First-principles data

compound & symmetry & case & theory & result \\
\hline
Nb2IrPdSi2 (010) & Pmc21 & 22.0 Å thick & vdW-DF3-opt1 & near-Fermi-level density of states (DOS, window half-width ≈ 0.2 eV) 0.672 states/eV per atom \\
ErSeO3Cl & Pnma & - & TASK & max. atomic spin moment m_s 2.878 μ_B \\